crystal & case & method & remark & result \\
\hline
clean In2O3(111) (bixbyite, space group Ia-3) & surface In atom (bonded to 6 O; 0.8 Å below the surface's top heavy atom) & PBEsol ΔSCF on r2SCAN+rVV10 geometries & - & ΔEB(In 3d5/2) relative to the substrate line -0.44 eV \\
aqueous cleavage of the Si-Si bond of SiH3-SiH3 (a cluster model of silicon) by water & direct mechanism in pure water, no adduct, 3 extra explicit H2O & LC-ωPBE-D3(BJ)/SMD//B3LYP-D4 & this method missed its lab check & relative Gibbs energy of the pre-reactive complex (25 °C, separated reactants as zero) 17.5 kJ mol⁻¹; Gibbs energy of the first transition state relative to the separated reactants (Si-O forms, Si-Si breaks and 2 H transfers, 25 °C) 141.9 kJ/mol; Gibbs free energy of the intermediate (bond cleaved, new group on the central atom) relative to the separated reactants at 25 °C 121.9 kJ mol⁻¹; product-complex free energy at 25 °C, referenced to the free reactants -46.2 kJ mol⁻¹ \\